First-principles data

baddeleyite-type HfO2, Cu_i–La_Hf center, spin magnetic moments of 0 and 1 μB in charge states +2 and +1, respectively, metastable in charge state +1 by DD-r²SCAN (remark: such values missed their lab check) → 0 K emission peak width (FWHM) for capture of a CBM electron by the +2 charge state 0.59 eV